C_N in the TiN(001)/a-HfO2/TiN(001) stack with 5.2 excess O per nm², at interface 1, in the electrode monolayer next to the oxide, with 1 Hf–defect and 5 Ti–defect bonds, 8.6×10¹³ cm⁻² | PBEsol (remark: one site in one model; only its sign was checked against measurements) | electron barrier shift (positive for an increase in effective work function) 0.08 eV